DFT results

We ran r2SCAN+U shifted to the HSE06 gap on NpCoCaO6 (space group P-31c, No. 163) and found that its calculated onset above band gap is 0.24 eV, its onset of direct absorption at 10 per μm is 3.64 eV, its direct absorption at 589 nm is 0.00 per μm and its efficiency of an ideal solar cell 0.5 μm thick by direct absorption is 7.6 %.

We ran r2SCAN+rVV10 shifted to the HSE06 gap on C6H6N2O (space group P21/c) and found that its refractive index at 589 nm (at 22° from a) is 1.54, its refractive index at 589 nm (along b) is 1.93 and its refractive index at 589 nm (at 29° from c) is 1.96.

We ran r²SCAN on TaNb3Ni2 (space group Fmm2) and found that its formation energy is -0.19 eV/atom.

When Au2RbAs (space group Cmcm, No. 63) is calculated with HSE, the calculated least direct gap is 1.69 eV, the calculated band gap with spin-orbit coupling is 1.42 eV and the calculated least direct gap with spin-orbit coupling is 1.70 eV.

We ran r²SCAN on Zn8Au6Mn (space group R-3, No. 148) and found that its log moment slope with log volume is 0.24 and its hydrostatic bulk modulus is 107 GPa.

We ran r2SCAN+rVV10 on RuLaSb2 (space group P4/nmm, No. 129) and found that its interband ε2 (3 eV) is 8.3 and its interband ε2 (5 eV) is 8.8.

When SnNdCsS4 (space group P2_1/m, No. 11) is calculated with r2SCAN+rVV10, the electron density of states mass is 1.7 m_e, the effective density of conduction states at 300 K is 5.3e+19 per cm³, the distance to the next conduction band is 0.32 eV, the hole mass is 1.1 m_e, the hole density of states mass is 3.1 m_e and the effective density of valence states at 300 K is 1.4e+20 per cm³.

We ran r²SCAN on Pd7Ge2Bi (space group I4/mmm, No. 139) and found that its states at Fermi level with spin-orbit coupling is 0.40 per eV per atom.

When Au3Cs3As2 (space group R-3m, No. 166) is calculated with r2SCAN+rVV10, the volume is 32.3 Å³/atom.

We ran r2SCAN+rVV10 on SnGeSb2 (space group R-3m, No. 166) and found that its permittivity at 633 nm (ε1) is -38 and its permittivity at 633 nm (ε2) is 19.

When tetragonal perovskite cesium strontium chloride is calculated with r2SCAN+rVV10, the calculated least direct gap is 5.94 eV.

We ran r2SCAN+rVV10 on ZnCdCs2Sb2 (space group Ibam, No. 72) and found that its plasma frequency is 1.44 eV, its rms Fermi velocity is 4.33 ×10⁵ m/s, its resistivity times mean free path is 122 ×10⁻¹⁶ Ω m², its lowest plasma frequency is 0.27 eV, its highest plasma frequency is 1.76 eV and its resistivity times mean free path along best axis is 80.6 ×10⁻¹⁶ Ω m².

When RbBiMnCl6 (space group P-31c) is calculated with r2SCAN+U+rVV10 shifted to the HSE06 gap, the refractive index at 589 nm (across c) is 1.87 and the refractive index at 589 nm (along c) is 1.82.

When NpLa3Ca2N6 (space group P-1, No. 2) is calculated with r²SCAN, the electrons per atom (filled shells, Np 5f) is 3.8, the band centre from the Fermi level (filled shells, Np 5f) is -1.38 eV, the electrons per atom (filled shells, N 2p) is 4.1 and the band centre from the Fermi level (filled shells, N 2p) is -2.32 eV.

We ran r²SCAN on YSc3 (space group P-6m2) and found that its interband ε2 (0.5 eV) is 34, its interband ε2 (0.75 eV) is 31, its interband ε2 (1 eV) is 26, its interband ε2 (1.25 eV) is 25, its interband ε2 (1.5 eV) is 22 and its interband ε2 (2 eV) is 20.

We ran r²SCAN on Pt2Zr3Sc (space group Pmc2_1, No. 26) and found that its electrons per atom (filled shells, Sc 3d) is 1.7, its band centre from the Fermi level (filled shells, Sc 3d) is -1.83 eV, its electrons per atom (filled shells, Zr 4d) is 3.1, its band centre from the Fermi level (filled shells, Zr 4d) is -2.24 eV, its electrons per atom (filled shells, Pt 5d) is 8.8 and its band centre from the Fermi level (filled shells, Pt 5d) is -4.21 eV.

We ran r²SCAN on Zr5HfN3 (space group Cmmm, No. 65) and found that its reflectance (450 nm) is 41 %, its reflectance (550 nm) is 42 %, its reflectance (633 nm) is 44 % and its reflectance (650 nm) is 45 %.

When InNi2Mg8 (space group C2/m, No. 12) is calculated with r²SCAN, the formation energy is -0.07 eV/atom.

When Bi2LaO4F (space group P4/mmm, No. 123) is calculated with r²SCAN, the field gradient Vzz (F) is -1.59 ×10²¹ V/m² and the field gradient's asymmetry (F) is 0.00.

When Cr3Fe2O12 (space group P2_1/c, No. 14) is calculated with r2SCAN+U shifted to the HSE06 gap, the onset of direct absorption at 1 per μm is 3.27 eV, the calculated onset above band gap is 0.04 eV, the onset of direct absorption at 10 per μm is 3.41 eV, the direct absorption at 589 nm is 0.00 per μm and the efficiency of an ideal solar cell 0.5 μm thick by direct absorption is 2.4 %.

When Ti2HfC3 (space group Immm, No. 71) is calculated with r²SCAN, the volume is 11.0 Å³/atom.

When UCsO3Br (space group P2_1/m, No. 11) is calculated with r2SCAN shifted to the HSE06 gap + spin-orbit coupling, the refractive index at long wavelengths is 1.88, the electronic permittivity is 3.52, the refractive index at 589 nm is 1.94, the birefringence at long wavelengths is 0.069, the birefringence at 589 nm is 0.130 and the Abbe number is 15.

When AlPd5Y (space group P4/mmm, No. 123) is calculated with r²SCAN, the volume is 16.8 Å³/atom.

When Ir5Cr3 (space group Amm2, No. 38) is calculated with r²SCAN, the Curie temperature is 1060 K, the mean field temperature is 1400 K, the Curie Weiss temperature is -838 K and the magnon bandwidth is 483 meV.

When Pd4RhNi4 (space group I4/mmm, No. 139) is calculated with r²SCAN, the volume is 13.1 Å³/atom.

We ran HSE on C6H10CuN8O6 (space group P-1, No. 2) and found that its sizes of the largest moments within atomic spheres (Cu) is 0.70 μB.

We ran r2SCAN+rVV10 on Ba3BAsS7 (space group Pnma, No. 62) and found that its volume is 26.0 Å³/atom.

We ran r²SCAN on Na2MnN2 (space group Ibam) and found that its hole mass (along c) is 1.2 m_e and its hole mass (along b) is 24 m_e.

When Sc2YSe (space group Cmcm, No. 63) is calculated with r²SCAN, the mean spins with what they induce (Y) is 0.25 μB and the mean spins with what they induce (Sc) is 0.29 μB.

When Rb7CuAu4O2 (space group Immm) is calculated with r²SCAN, the field gradient Vzz (Cu) is -10.9 ×10²¹ V/m², the field gradient's asymmetry (Cu) is 0.05, the quadrupole coupling size (Cu) is 57.8 MHz, the highest NQR line (Cu) is 28.9 MHz, the field gradient Vzz (O) is 5.33 ×10²¹ V/m² and the field gradient's asymmetry (O) is 0.09.

When Ga2CoTi8 (space group Immm, No. 71) is calculated with r²SCAN, the mean Bader basin volume (Ti) is 13.5 Å³, the mean Bader basin volume (Co) is 22.1 Å³ and the mean Bader basin volume (Ga) is 23.7 Å³.

When Mn2NiGaC (space group P4/mmm) is calculated with r²SCAN, the resistivity times mean free path along worst axis is 31.2 ×10⁻¹⁶ Ω m².